{"formula": "GeSi3", "sg": "Cc", "xc": "MS-B86bl", "density of states within about 0.2 eV of the Fermi level [states/eV per atom]": 0.050}
{"formula": "tetragonal YHfNb₂Ge₂ (yttrium hafnium niobium germanide)", "sg": "#99", "xc": "HSEsol", "volume [Å³ per atom]": 19.1}
{"formula": "tetragonal ordered Ba₀.₈Sr₀.₂Te", "sg": "#139", "xc": "rev-vdW-DF2", "volume [Å³ per atom]": 42.2}
{"formula": "rhombohedral B₂GaO₆Sr", "sg": "#148", "case": "+0.5% biaxial strain parallel to (0001)", "xc": "r²SCAN", "strain normal to the (0001) plane [%]": -0.724}
{"formula": "triclinic BiBr₂I₄Li₂Tl", "sg": "#1", "xc": "MACE-MPA-0+D3(BJ) (machine-learned potential)", "formation energy [eV per atom]": -1.17}
{"formula": "trigonal SrTiV₂O₈ (strontium titanium vanadium oxide)", "sg": "#164", "xc": "GGA-PBEsol", "remark": "without LO-TO splitting", "highest zone-center phonon frequency [cm⁻¹]": 969}
{"formula": "trigonal ordered PtSe₁.₅Te₀.₅", "sg": "#156", "xc": "r2SCAN+D3(BJ)", "density of states within about 0.2 eV of the Fermi level [states/eV per atom]": 0.254}
{"formula": "Mo7Ag", "sg": "P4/mmm", "xc": "LAK", "remark": "doubtful: it includes the strain energy of another functional's geometry", "formation energy [eV per atom]": 0.33}
{"formula": "HfTiZnIn", "sg": "P4mm", "xc": "PBEsol+DMFT", "computed band gap [eV]": 0.00}
{"formula": "tetragonal Hf-Rh-Au compound Hf₂RhAu₃", "sg": "#99", "case": "-0.5% uniaxial deformation along [110]", "xc": "r²SCAN", "mean transverse strain [%]": 0.122}
{"formula": "Pd5Sn", "sg": "C2/m", "xc": "GGA-PBEsol", "lowest optical phonon at the zone centre (negative if imaginary) [cm⁻¹]": 85.23}
{"formula": "La2CoRhSi6", "sg": "Amm2", "xc": "HSE", "density of states within about 0.4 eV of the Fermi level [states/eV per atom]": 0.271, "shear modulus (Hill average) [GPa]": 78.03, "Young's modulus (Hill average) [GPa]": 194.4, "highest zone-centre vibration of the computed cell [cm⁻¹]": 397.4, "Poisson's ratio (Hill average)": 0.246, "longitudinal speed of sound in a polycrystal [km/s]": 6.267}